First-principles data

Within HSE06 on r2SCAN geometries, an O atom (bonded to 2 Ga and 1 Zn; 2.79 Å from the defect) at interstitial H (charge +1; as a hydroxyl; nearest metals Ga at 2.4 Å, Zn at 2.5 Å, Ga at 3.1 Å, Ga at 3.2 Å and Ga at 3.3 Å) in amorphous multicomponent oxide with In, Ga and Zn cations in a mole ratio of 1:4:1 (remark: such values missed their lab check; a learned potential made the glass; includes a lasting rearrangement of the glass) is found to have a quadrupole coupling C_Q of ¹⁷O of -5.39 MHz.

An ordered monolayer of the amine C6H7N (R-NH2 → RNH2*, R = phenyl) on bare CoSi2(111), ending in a Si-Co-Si trilayer (2-molecule cell, 4.1 molecules/nm²) was studied in r2SCAN+rVV10 on rev-vdW-DF2 geometries (remark: not checked against measurements; not every molecule is bonded to the surface), where its reaction energy per molecule (from the uncoated surface and the gas, negative if favourable) equals -1.00 eV.